Computed values

We ran PBEsol on HSE06 geometries on the vacancy-yttrium pair (VO–YZr) in monoclinic zirconia (charge 0, spin 1/2, on the O site with 3 Zr at a mean 2.09 Å, about C1 symmetry, nucleus: Zr with 6 O at 2.04 to 2.26 Å, with the most spin) (remark: not checked against measurements) and found that its e²qQ/h (⁹¹Zr) is -49.9 MHz.